crystal, space group, system, method, single-crystal elastic constant C44 [GPa]
LiMgO2, P4/mmm, at 10 GPa, DFT (PBEsol), -37.30
Ta2NbMoCo8, P3m1, -, PET-OMat-S (machine-learned potential), 79.80